Computed values

Zr4Ge2CN in P-3m1 | r²SCAN | absorption of a small sphere in water (400 to 700 nm): 14 μm²/μm³ | absorption of a small sphere in water (700 to 1350 nm): 6.5 μm²/μm³